Simulation summary

With HSE06 on r2SCAN geometries, we obtain for an O atom (bonded to 1 In, 1 Ga and 1 Zn; 3.93 Å from the defect) at an O vacancy holding one H (charge -1; as H on metal; the missing O was bonded to 1 In, 1 Ga and 2 Zn; nearest metals Zn at 1.9 Å, Ga at 1.9 Å, In at 2.3 Å, Zn at 2.4 Å and Ga at 3.5 Å) in amorphous InGaZnO4 with a low mass density of 5.53 g cm⁻³ (remark: such values missed their lab check; a learned potential made the glass; it may ionize in a larger cell; metals trap two of the electrons, and in HSE06 such forms are almost never as stable as charge +1; the sign means little, as η is near 1) a NQCC C_Q for ¹⁷O of -3.87 MHz.